First-principles data

Calculations on gaseous MnOBr2 (name: dibromooxomanganese) with G0W0@ωB97X-D3(BJ)//ωB97X-D3(BJ) (remark: not checked against measurements) yield a binding energy of occupied level 13 (counted from the highest, with levels of like energy grouped) of 13.7 eV, a binding energy of occupied level 14 (counted from the highest, with levels of like energy grouped) of 14.2 eV, a binding energy of occupied level 15 (counted from the highest, with levels of like energy grouped) of 14.4 eV, a binding energy of occupied level 16 (counted from the highest, with levels of like energy grouped) of 14.6 eV, a binding energy of occupied level 17 (counted from the highest, with levels of like energy grouped) of 14.9 eV and a binding energy of occupied level 18 (counted from the highest, with levels of like energy grouped) of 15.1 eV.
Calculations on gaseous TaCl4(StBu) (name: (tert-butanethiolato)tetrachlorotantalum) with G0W0@ωB97X-D3(BJ)//ωB97X-D3(BJ) (remark: not checked against measurements) yield a binding energy of occupied level 13 (counted from the highest, with levels of like energy grouped) of 14.0 eV, a binding energy of occupied level 14 (counted from the highest, with levels of like energy grouped) of 14.3 eV, a binding energy of occupied level 15 (counted from the highest, with levels of like energy grouped) of 14.4 eV, a binding energy of occupied level 16 (counted from the highest, with levels of like energy grouped) of 15.7 eV, a binding energy of occupied level 17 (counted from the highest, with levels of like energy grouped) of 16.1 eV and a binding energy of occupied level 18 (counted from the highest, with levels of like energy grouped) of 18.4 eV.
Calculations on gaseous ZrF(NMe2)2 (name: bis(dimethylamido)fluorozirconium) with G0W0@ωB97X-D3(BJ)//ωB97X-D3(BJ) (remark: not checked against measurements) yield a binding energy of occupied level 13 (counted from the highest, with levels of like energy grouped) of 15.5 eV, a binding energy of occupied level 14 (counted from the highest, with levels of like energy grouped) of 15.6 eV, a binding energy of occupied level 15 (counted from the highest, with levels of like energy grouped) of 16.1 eV, a binding energy of occupied level 16 (counted from the highest, with levels of like energy grouped) of 20.0 eV, a binding energy of occupied level 17 (counted from the highest, with levels of like energy grouped) of 23.0 eV and a binding energy of occupied level 18 (counted from the highest, with levels of like energy grouped) of 27.2 eV.
With G0W0@ωB97X-D3(BJ)//ωB97X-D3(BJ), we obtain for gaseous ZrCl(OMe) (name: chloro(methoxo)zirconium) (remark: not checked against measurements; a ground state's spin is unsure) a binding energy of occupied level 13 (counted from the highest, with levels of like energy grouped) of 36.2 eV and a binding energy of occupied level 14 (counted from the highest, with levels of like energy grouped) of 37.4 eV.
With G0W0@ωB97X-D3(BJ)//ωB97X-D3(BJ), we obtain for gaseous Ti(MeCp)F3 (name: trifluoro(methylcyclopentadienyl)titanium) (remark: not checked against measurements) a binding energy of occupied level 13 (counted from the highest, with levels of like energy grouped) of 15.2 eV, a binding energy of occupied level 14 (counted from the highest, with levels of like energy grouped) of 15.2 eV, a binding energy of occupied level 15 (counted from the highest, with levels of like energy grouped) of 15.6 eV, a binding energy of occupied level 16 (counted from the highest, with levels of like energy grouped) of 17.6 eV, a binding energy of occupied level 17 (counted from the highest, with levels of like energy grouped) of 18.6 eV and a binding energy of occupied level 18 (counted from the highest, with levels of like energy grouped) of 19.0 eV.
With G0W0@ωB97X-D3(BJ)//ωB97X-D3(BJ), we obtain for gaseous BMe(OMe)2 (name: dimethoxy(methyl)borane) (remark: not checked against measurements) a binding energy of occupied level 13 (counted from the highest, with levels of like energy grouped) of 22.2 eV, a binding energy of occupied level 14 (counted from the highest, with levels of like energy grouped) of 22.9 eV, a binding energy of occupied level 15 (counted from the highest, with levels of like energy grouped) of 23.0 eV, a binding energy of occupied level 16 (counted from the highest, with levels of like energy grouped) of 31.2 eV and a binding energy of occupied level 17 (counted from the highest, with levels of like energy grouped) of 32.1 eV.
Calculations on gaseous V(CF3)Cl3 (name: trichloro(trifluoromethyl)vanadium) with G0W0@ωB97X-D3(BJ)//ωB97X-D3(BJ) (remark: not checked against measurements) yield a binding energy of occupied level 13 (counted from the highest, with levels of like energy grouped) of 14.5 eV, a binding energy of occupied level 14 (counted from the highest, with levels of like energy grouped) of 15.4 eV, a binding energy of occupied level 15 (counted from the highest, with levels of like energy grouped) of 16.0 eV, a binding energy of occupied level 16 (counted from the highest, with levels of like energy grouped) of 17.0 eV, a binding energy of occupied level 17 (counted from the highest, with levels of like energy grouped) of 19.4 eV and a binding energy of occupied level 18 (counted from the highest, with levels of like energy grouped) of 20.3 eV.
With G0W0@ωB97X-D3(BJ)//ωB97X-D3(BJ), we obtain for gaseous RhCl(CO) (name: carbonylchlororhodium) (remark: not checked against measurements; a ground state's spin is unsure) a binding energy of occupied level 13 (counted from the highest, with levels of like energy grouped) of 23.3 eV and a binding energy of occupied level 14 (counted from the highest, with levels of like energy grouped) of 36.1 eV.
With G0W0@ωB97X-D3(BJ)//ωB97X-D3(BJ), we obtain for gaseous AlOF2 (name: difluorooxoaluminium) (remark: not checked against measurements) a binding energy of occupied level 13 (counted from the highest, with levels of like energy grouped) of 37.1 eV.
Calculations on gaseous RuCp(CO) (name: carbonyl(cyclopentadienyl)ruthenium) with G0W0@ωB97X-D3(BJ)//ωB97X-D3(BJ) (remark: not checked against measurements) yield a binding energy of occupied level 13 (counted from the highest, with levels of like energy grouped) of 14.8 eV, a binding energy of occupied level 14 (counted from the highest, with levels of like energy grouped) of 17.8 eV, a binding energy of occupied level 15 (counted from the highest, with levels of like energy grouped) of 17.9 eV, a binding energy of occupied level 16 (counted from the highest, with levels of like energy grouped) of 18.2 eV, a binding energy of occupied level 17 (counted from the highest, with levels of like energy grouped) of 22.8 eV and a binding energy of occupied level 18 (counted from the highest, with levels of like energy grouped) of 27.1 eV.
With G0W0@ωB97X-D3(BJ)//ωB97X-D3(BJ), we obtain for gaseous IrBr4 (name: iridium tetrabromide) (remark: not checked against measurements; a ground state's spin is unsure) a binding energy of occupied level 13 (counted from the highest, with levels of like energy grouped) of 13.8 eV, a binding energy of occupied level 14 (counted from the highest, with levels of like energy grouped) of 14.3 eV, a binding energy of occupied level 15 (counted from the highest, with levels of like energy grouped) of 24.3 eV and a binding energy of occupied level 16 (counted from the highest, with levels of like energy grouped) of 24.8 eV.
With G0W0@ωB97X-D3(BJ)//ωB97X-D3(BJ), we obtain for gaseous CoCl(NH2) (name: amidochlorocobalt) (remark: not checked against measurements) a binding energy of occupied level 13 (counted from the highest, with levels of like energy grouped) of 13.1 eV, a binding energy of occupied level 14 (counted from the highest, with levels of like energy grouped) of 14.0 eV, a binding energy of occupied level 15 (counted from the highest, with levels of like energy grouped) of 14.2 eV, a binding energy of occupied level 16 (counted from the highest, with levels of like energy grouped) of 14.4 eV, a binding energy of occupied level 17 (counted from the highest, with levels of like energy grouped) of 15.5 eV and a binding energy of occupied level 18 (counted from the highest, with levels of like energy grouped) of 16.6 eV.